When NH3 adsorbed on α-cristobalite SiO2(101) with 4.9 NH2 per nm² (coverage 0.61 per nm², intact) is calculated with CCSD(T)-corrected RPA+rSE//r2SCAN+rVV10 (remark: not checked against measurements; the surface is metastable, as it has a lower form), the adsorption energy (negative if bound) is -0.36 eV.
We ran HSE06 ΔSCF on r2SCAN geometries on a Zn atom (neighbours O at 1.91, 1.97, 1.98, 2.16 and 2.47 Å; nearest metal In at 2.99 Å) in a-InGaZnO4 (cooling rate 270 K/ps) (non-defective cell, melt-quench realization 1) (remark: not checked against measurements; a learned potential made the glass) and found that its Zn 2p core-level binding energy shift relative to the Zn average in the defect-free film is 0.32 eV.
We ran r2SCAN+rVV10//rev-vdW-DF2 on the H-elimination step cyclo[C(CH2CH3)CH2CH2CH2CH2]* → cyclo[C(CH2CH3)CH2CH2CH2CH]* + H* on an Co(0001) slab (remark: the same calculation in rev-vdW-DF2 missed its lab check) and found that its forward barrier Ea,fwd, referenced to the adsorbed reactant is 0.10 eV.
We ran HSE06 hybrid DFT on a Si dangling bond (backed by one Ge, one O and one Si) near the interface of HfO2/SiO2 on Si0.75Ge0.25(001) strained to Si (0.6 Å into the Si0.75Ge0.25 from interface 1, the upper (001) face of Si0.75Ge0.25 against SiO2, total charge 0, reaction: Si• + HCl → Si-Cl + H) (remark: one path at one site in one model; the molecule starts bonded to another atom; the released atom ends up bonded, not free; an end point may not be fully relaxed; not checked against measurements) and found that its initial-state energy, EIS, with the lone neutral dangling bond and HCl in the gas phase as the energy zero is -0.49 eV.